VMg<sub>2</sub>O<sub>4</sub> (Fd-3m, cubic) | PBEsol+DMFT | max. long-lived d moment (PM state) 0.973 μ_B | instantaneous d-shell moment (maximum over sites) 1.525 μ_B
In<sub>2</sub>AuNi, (11-20)-oriented film, about 8 Å thick | PBEsol+DMFT | max. long-lived d moment (PM state) 0.057 μ_B | instantaneous d-shell moment (maximum over sites) 0.948 μ_B | m*/m<sub>band</sub> 1.135
NiIr<sub>7</sub> (Fm-3m, cubic), Mn-on-Ir substitution (next to 12 Ir), 1 in 28 | PBEsol+DMFT | max. long-lived d moment (PM state) 2.239 μ_B | instantaneous d-shell moment (maximum over sites) 2.874 μ_B
InPd<sub>2</sub>(001) (Pnma, orthorhombic), 12.4 Å film | PBEsol+DMFT | max. long-lived d moment (PM state) 0.019 μ_B | instantaneous d-shell moment (maximum over sites) 0.665 μ_B | m*/m<sub>band</sub> 1.018
B<sub>3</sub>Si (Imma, orthorhombic), Pd-on-B substitution (site 2 of 4), 1 in 24 | PBEsol+DMFT | max. long-lived d moment (PM state) 0.039 μ_B | instantaneous d-shell moment (maximum over sites) 0.789 μ_B
AgAlO2 (P63/mmc), Pd substituting for Al, 1 in 8 | PBEsol+DMFT | max. long-lived d moment (PM state) 0.563 μ_B | instantaneous d-shell moment (maximum over sites) 1.210 μ_B
V<sub>3</sub>Se<sub>4</sub>(0001) (P6<sub>3</sub>/m, hexagonal), 5.0 Å film | PBEsol+DMFT | max. long-lived d moment (PM state) 0.935 μ_B | instantaneous d-shell moment (maximum over sites) 2.048 μ_B | m*/m<sub>band</sub> 1.839
AlCuNi<sub>2</sub> (R-3m, rhombohedral) | PBEsol+DMFT | max. long-lived d moment (PM state) 0.286 μ_B | instantaneous d-shell moment (maximum over sites) 1.018 μ_B
hexagonal Mn3Ge (P63/mmc) | PBEsol+DMFT | max. long-lived d moment (PM state) 3.068 μ_B | instantaneous d-shell moment (maximum over sites) 3.355 μ_B
L12 InNi<sub>3</sub>, Ca-on-Ni substitution, 1 in 24 | PBEsol+DMFT | max. long-lived d moment (PM state) 0.290 μ_B | instantaneous d-shell moment (maximum over sites) 1.017 μ_B
MnScLi<sub>2</sub>S<sub>4</sub> (P2/m, monoclinic), neutral S vacancy defect (next to 3 Li, 2 Mn and 1 Sc), 32-atom cell | PBEsol+DMFT | max. long-lived d moment (PM state) 4.450 μ_B | instantaneous d-shell moment (maximum over sites) 4.497 μ_B
Pb<sub>2</sub>RuSrO<sub>6</sub> (P2<sub>1</sub>/c, monoclinic) | PBEsol+DMFT | max. long-lived d moment (PM state) 1.388 μ_B | instantaneous d-shell moment (maximum over sites) 2.071 μ_B
VMg<sub>2</sub>I<sub>6</sub> (P-1, triclinic) | PBEsol+DMFT | max. long-lived d moment (PM state) 3.020 μ_B | instantaneous d-shell moment (maximum over sites) 3.109 μ_B
YRhF6 (No. 148) | PBEsol+DMFT | max. long-lived d moment (PM state) 0.000 μ_B | instantaneous d-shell moment (maximum over sites) 0.780 μ_B
PdCuIr<sub>2</sub> (F222, orthorhombic) | PBEsol+DMFT | max. long-lived d moment (PM state) 0.024 μ_B | instantaneous d-shell moment (maximum over sites) 0.808 μ_B | m*/m<sub>band</sub> 1.010
DyRh2Si2 (I4/mmm) | PBEsol+DMFT | max. long-lived d moment (PM state) 0.024 μ_B | instantaneous d-shell moment (maximum over sites) 1.179 μ_B | m*/m<sub>band</sub> 1.042